- cubic calcium metasilicate perovskite in Pm-3m: hybrid DFT (HSE06) theoretical band gap 5.89 eV
- tetragonal BaPd2P4 in I4/mmm: r2SCAN+rVV10, from the optical spectrum plasma energy of the free electrons 3.01 eV